formula & case & functional & remark & result \\
\hline
V_O+F near the SiO₂/4H-SiC polar-face interfaces & 3.1 Å into a-SiO₂ from interface 1 (a-SiO₂ on Si-face (0001) 4H-SiC) & HISS & one site in one model; the same calculation in HSE06 missed its lab check & transition level above valence band of 4H-SiC (+1/0) 2.99 eV; transition level above valence band of 4H-SiC (0/-1) 3.54 eV \\
silicon vacancy close to the interface between an Al₂O₃ overlayer and 4H-SiC(0001) & SiC side of interface 2 between C-face 4H-SiC(0001̄) and Al₂O₃, depth 1.4 Å, site with bonds to 4 C & HSE06 hybrid DFT & one site in one model; the defect moves or rebonds away from this site; includes a wider rearrangement of the stack; not converged with the cell's size; this method missed its lab check & transition level above valence band of 4H-SiC (+2/0) 2.81 eV; transition level below conduction band of 4H-SiC (+2/0) 0.33 eV; transition level above valence band of amorphous Al2O3 (+2/0) 5.28 eV; transition level below conduction band of amorphous Al2O3 (+2/0) 0.15 eV \\